[PBEsol ΔSCF on r2SCAN+rVV10 geometries] a-Al₂O₃ functionalized with OH at 7.2 groups/nm², surface Al atom (bonded to 5 O; 1.4 Å below the surface's top heavy atom) (remark: one small patch, and a learned potential made the glass; the surface is metastable, as it has a lower form): ΔEB(Al 2p3/2) relative to the substrate line = 0.21 eV